{"compound": "pristine GaN(101̄0)", "system": "ordered monolayer of the sulfonic acid C12H26O3S (R-SO3H → RSO3* + H*, R = dodecyl, H* on a surface anion), molecules packed at 3.04 per nm², 1 to a cell", "method": "optB88-vdW on rev-vdW-DF2 geometries", "remark": "this kind of calculation missed its lab check; such changes were mostly too negative", "coating-induced vacuum level shift without band bending [eV]": -0.39}
{"compound": "InGaZnO₄ with an amorphous structure", "system": "O atom (neighbours Ga at 1.82 Å (which has 4 O), Ga at 1.86 Å (4 O), In at 2.23 Å (6 O); 2.54 Å from the defect) at an O vacancy with one H 2.3 Å away (charge +1; as H on metal; the missing O was bonded to 1 In, 1 Ga and 2 Zn; the metals nearest to the vacant site are Ga at 2.0 Å, Zn at 2.2 Å, Zn at 2.4 Å, In at 3.0 Å and Ga at 3.1 Å)", "method": "LAK ΔSCF on r²SCAN geometries", "remark": "not checked against measurements; a learned potential made the glass; without the cell's charged background, about 0.2 eV higher per unit of positive charge", "O 1s core-level binding energy shift relative to the O average in the defect-free film [eV]": 0.54}
{"compound": "polar o-phase Hf₀.₅Zr₀.₅O₂ (Pca21, No. 29) with anion-site fractions of 3.12% N and 3.12% F", "system": "fully relaxed, one Hf₁₆Zr₁₆O₆₀N₂F₂ special quasirandom structure (SQS), single-domain, x_1 along the long axis and x_3 along P, with P referenced to fluorite", "method": "PBEsol", "remark": "not checked against measurements", "d33 [pm/V]": -1.4, "d31 [pm/V]": -2.5, "d32 [pm/V]": -2.3, "d15 [pm/V]": -2.8, "d24 [pm/V]": 7.8, "thin-film piezoelectric coefficient d33,f along c, substrate-clamped [pm/V]": -2.92}
{"compound": "initially bare amorphous HfO2, then modified (O replaced by 2 F: 7.5 per nm²)", "system": "recoil ejection of HfF from the surface, kick along the outward normal to the group HfF as a whole, which has 1 Hf-O and 5 Hf-F bonds to the surface and whose Hf lies 2.21 Å below the highest atom, 1.19 nm² cell at 0 K, one trajectory after a recoil of 15.19 eV, the departing fragment being the kicked atoms with any ligands that hung on them, less any that have broken away", "method": "r²SCAN molecular dynamics", "remark": "may be off, as the trajectory didn't conserve energy well; a learned potential made the glass", "rise of the leaving fragment at t = 142.19 fs [Å]": 3.51, "rise of the leaving fragment at t = 166.19 fs [Å]": 4.01, "rise of the leaving fragment at t = 190.19 fs [Å]": 4.53, "rise of the leaving fragment at t = 214.19 fs [Å]": 5.04, "rise of the leaving fragment at t = 241.14 fs [Å]": 5.53}
{"compound": "diamond-cubic Ge", "space_group": "Fd-3m", "system": "Cd on Ge's site, at the measured lattice, charge -1, spin 1/2, about Cs symmetry, nucleus: Ge with 3 Ge at 2.42 to 2.43 Å and 1 Cd at 2.58 Å, with the most spin", "method": "HSE06", "remark": "probably depends on the cell's size; sensitive to the k-mesh", "local spin population from Voronoi analysis [electrons]": 0.209, "s-orbital spin population in the atom's PAW sphere [electrons]": 0.011, "integrated p spin density inside the atomic PAW sphere [electrons]": 0.116, "N_d↑ − N_d↓ in the atom's PAW sphere [electrons]": 0.001}
{"compound": "bilayer of ZrSSe (S-Zr-Se from the bottom) sliding from AbC AbC to AbC BcA stacking", "system": "stacking written from the bottom layer up, anion sites capitalized", "method": "r²SCAN+rVV10", "remark": "not checked against measurements", "interlayer slip barrier from AbC BcA stacking [meV per unit cell]": 4.08, "peak interlayer shear stress out of AbC AbC stacking [MPa]": 432}
{"compound": "aqueous cleavage of the Ge-Ge bond of Ge(OGeH3)(GeH3)2-GeH3 (a cluster model of germanium under its native oxide) by HF", "system": "direct mechanism with no adduct intermediate, 3 additional explicit waters, etchant concentration 1 mol/L", "method": "B3LYP-D4/C-PCM", "remark": "this method missed its lab check; ωB97M-V's barriers for Ge and SiGe are far above those from measured etch rates", "free energy rise between the two structures that determine the ωB97M-V barrier (25 °C) [kJ mol⁻¹]": 144.0}
{"compound": "Zn_6 on hydroxylated α-Al₂O₃(0001) (15.3 bridging OH nm⁻²)", "system": "lowest-energy isomer identified, without surface reaction", "method": "HSE06+D3(BJ)//r²SCAN+rVV10", "remark": "the same calculation in r2SCAN+rVV10 missed its lab check", "energy released per atom when isolated adatoms aggregate into the cluster (positive if exothermic) [eV]": 0.13, "average binding energy per atom of the supported cluster, free-atom reference (positive = bound) [eV]": 0.49, "fragmentation energy into adsorbed clusters of 4 and 2 atoms [eV]": 0.28}
{"compound": "bare Si(100) in the p(2×2) buckled-dimer reconstruction", "system": "surface Si atom (bonded to 3 Si, and to Mo of the adsorbate; 0.4 Å below the adsorbate-free surface's top heavy atom) beside reacted MoO2Cl2 (split into ClMoO2 (on Si) and Cl (on Si)), θ = 0.85 nm⁻²", "method": "HSE06 ΔSCF on r²SCAN+rVV10 geometries", "remark": "its lab check passed, but had no case like this; other products may be lower", "binding energy E_b of the silicon 2p3/2 level with respect to the vacuum level of the surface without adsorbates (calibrated to one measured line) [eV]": 104.04, "Si 2p3/2 BE shift from the substrate signal [eV]": -0.25}
{"compound": "TS2 of aqueous Si-N scission by OH⁻ (silicon nitride modeled as the cluster Si(OH)₃-NHSiH₃)", "system": "no further explicit waters, etchant at 1 mol/L, associative path; at this point: Si-N breaks and H transfer", "method": "B3LYP-D4/C-PCM", "Si-N bond distance (bond to the leaving group) [Å]": 2.483, "modulus of the imaginary frequency ω_i [cm-1]": 219}
{"compound": "a-In–Ga–Zn–O with cation ratio In:Ga:Zn = 4:2:3", "system": "In atom (with a share of the trapped electrons; neighbours O at 2.13, 2.17 and 2.25 Å; nearest metal In at 2.95 Å; 1.88 Å from the defect) at an O vacancy with one H 3.5 Å away (charge -1; as H on metal; the missing O was bonded to 3 In and 1 Zn; the metals nearest to the vacant site are In at 1.9 Å, In at 2.2 Å, In at 2.2 Å, In at 2.4 Å and Zn at 2.9 Å)", "method": "r²SCAN ΔSCF", "remark": "not checked against measurements; a learned potential made the glass; it may ionize in a larger cell; metals trap two of the electrons, and in HSE06 such forms are almost never as stable as charge +1; without the cell's charged background, about 0.2 eV higher per unit of positive charge", "In 3d core-level binding energy shift relative to the In average in the defect-free film [eV]": -0.52}
{"compound": "GaAs", "space_group": "F-43m", "system": "ordered alloy with B on 1 of 8 Ga sites, neutral Ga7BAs8 cell of symmetry F-43m, in tension along [111], other stresses relaxed", "method": "r²SCAN", "remark": "the structure may change to another form before the highest stress", "lateral strain ε_lat parallel to [11̄0] at 22.5% axial extension [%]": -1.5}